Y3AlO [Pm-3m]; r²SCAN; lattice constant a: 4.720 Å; density: 4.892 g/cm³; mean distance to the nearest neighbour: 2.555 Å